Relaxed structures from a DFT study of the gas-phase ligand exchange PtH(CH3)2Cp + AlH3 → PtH2(CH3)Cp + AlH2(CH3)

They can include metastable forms and fragments. Learned potentials proposed many of the starting structures.

The products' complex (1 Al, 7 C, 15 H and 1 Pt atoms, singlet), relaxed in ωB97X-D3(BJ):
24
pbc="F F F"
Pt 0.596 0.1 -0.57
C 0.359 -0.078 3.349
H 0.797 -1.088 3.29
H -0.21 -0.031 4.295
H 1.188 0.645 3.441
C 0.879 -1.792 0.222
H 1.607 -1.791 1.042
H -0.084 -2.167 0.597
H 1.244 -2.448 -0.581
C -1.083 -0.43 -2.017
H -1.565 -1.406 -1.977
C -1.489 0.722 -1.288
H -2.35 0.794 -0.627
C -0.574 1.787 -1.608
H -0.615 2.797 -1.202
C 0.38 1.287 -2.531
H 1.209 1.848 -2.961
C 0.088 -0.1 -2.773
H 0.625 -0.761 -3.451
H 2.139 0.07 -0.441
Al -0.846 0.326 1.849
H 0.954 0.662 0.845
H -1.917 -0.791 1.43
H -1.333 1.843 1.666

The reactants' complex (1 Al, 7 C, 15 H and 1 Pt atoms, singlet), relaxed in ωB97X-D3(BJ):
24
pbc="F F F"
Pt 0.024 0.287 -0.034
C 0.379 2.174 -0.798
H 0.451 2.889 0.034
H -0.469 2.443 -1.445
H 1.304 2.216 -1.386
C 0.564 -0.312 -1.938
H 1.594 -0.021 -2.176
H -0.122 0.158 -2.658
H 0.48 -1.405 -2.003
C -0.848 -1.172 1.502
H -0.263 -1.972 1.952
C -1.007 0.16 2.03
H -0.552 0.54 2.944
C -1.866 0.873 1.156
H -2.167 1.914 1.268
C -2.226 0.011 0.066
H -2.891 0.26 -0.759
C -1.61 -1.262 0.306
H -1.678 -2.141 -0.335
H 1.542 0.519 0.266
Al 2.197 -1.389 0.458
H 2.32 -1.259 2.05
H 3.401 -0.817 -0.422
H 1.443 -2.693 -0.079

An intermediate (1 Al, 7 C, 15 H and 1 Pt atoms, singlet), relaxed in ωB97X-D3(BJ):
24
pbc="F F F"
Pt -0.616 0.133 -0.679
C -0.661 -0.98 -2.422
H -1.217 -1.908 -2.209
H -1.186 -0.453 -3.231
H 0.347 -1.244 -2.77
C -0.559 1.384 1.247
H -0.139 0.66 1.952
H -1.294 1.944 1.883
H 0.187 2.151 1.011
C 2.103 -0.408 1.657
H 2.492 -0.118 2.635
C 2.192 0.318 0.502
H 2.676 1.29 0.384
C 1.465 -0.376 -0.57
H 1.882 -0.36 -1.582
C 1.027 -1.649 0.043
H 0.579 -2.492 -0.486
C 1.351 -1.615 1.381
H 1.108 -2.388 2.115
H -0.622 1.336 -1.596
Al -2.502 1.338 0.438
H -2.245 0.158 -0.942
H -2.899 2.75 -0.16
H -3.47 0.53 1.399
